Calculated properties

Within PBEsol, ZrFe6Ge6 (P6/mmm) (-1.2% biaxial strain in the (11-20) plane) is found to have a magnetization M of 0.58 μ_B/atom. Within PBEsol, MoVTe4 (P-6m2) is found to have a magnetization M of 0.14 μ_B/atom.